{"formula": "amorphous SiBOxNy (Si:B = 54:46, O:N = 89:11)", "xc": "DFT (r2SCAN)", "remark": "a learned potential made the glass", "static dielectric constant": 3.82}
{"formula": "amorphous SiYAlOxNy (Si:Y:Al = 35:34:31, O:N = 50:50)", "xc": "DFT (r2SCAN)", "remark": "a learned potential made the glass", "static dielectric constant": 13.2}